We ran LDA on AlAs2B in P-3m1 and found that its average DOS within approximately ±0.2 eV of the Fermi level is 0.332 states/eV per atom.

When ordered Ta0.25Nb0.75P in Pm (+1% strain along [001], no Poisson relaxation) is calculated with r2SCAN, the average DOS within approximately ±0.2 eV of the Fermi level is 0.639 states/eV per atom.

When Al2CuRu in Cmme ([100] axis strained uniaxially by -1.2%) is calculated with vdW-DF-C09, the average DOS within approximately ±0.2 eV of the Fermi level is 0.460 states/eV per atom, the strain energy per atom is 1.873 meV/atom and the longitudinal stress in uniaxial tension (+) or compression (−) is -4.158 GPa.

When MoS3TeV in P3m1 is calculated with PBE+D3(BJ) (remark: doubtful: the average over energy may be far from the value at the Fermi level itself, and can even change the other way), the average DOS within approximately ±0.2 eV of the Fermi level is 0.414 states/eV per atom and the spin polarisation of the electronic states near the Fermi level is -48.64 %.

We ran PBE on rocksalt tantalum monocarbide in Fm-3m and found that its average DOS within approximately ±0.2 eV of the Fermi level is 0.323 states/eV per atom and its ⟨v_F⟩ is 9.432 10⁵ m/s.

When As4CHf4 in I4/mmm is calculated with SCAN (remark: doubtful), the average DOS within approximately ±0.2 eV of the Fermi level is 0.107 states/eV per atom.

We ran SCAN on rocksalt titanium mononitride and found that its average DOS within approximately ±0.2 eV of the Fermi level is 0.404 states/eV per atom and its ⟨v_F⟩ is 7.396 10⁵ m/s.

We ran r2SCAN on FePdZn2 in P4/mmm and found that its average DOS within approximately ±0.2 eV of the Fermi level is 0.376 states/eV per atom, its ⟨v_F⟩ is 5.813 10⁵ m/s, its spin polarisation of the electronic states near the Fermi level is -36.99 % and its largest atomic spin magnetic moment is 2.799 Bohr magnetons.

We ran r2SCAN on Ag2CuSn in P3m1 (remark: doubtful) and found that its average DOS within approximately ±0.2 eV of the Fermi level is 0.303 states/eV per atom.

We ran LDA on CoAu2Ag in Pmm2 (+1.5% biaxial strain in the (001) plane, other dimensions held) and found that its average DOS within approximately ±0.2 eV of the Fermi level is 1.210 states/eV per atom, its ⟨v_F⟩ is 2.486 10⁵ m/s, its spin polarisation of the electronic states near the Fermi level is -73.44 % and its largest atomic spin magnetic moment is 1.793 Bohr magnetons.

When GeInZn in F-43m (constrained to the LiInGe lattice) is calculated with revPBE, the average DOS within approximately ±0.2 eV of the Fermi level is 0.483 states/eV per atom and the ⟨v_F⟩ is 9.568 10⁵ m/s.

When Ag2CuSb in Pmm2 is calculated with PBE, the average DOS within approximately ±0.2 eV of the Fermi level is 0.266 states/eV per atom.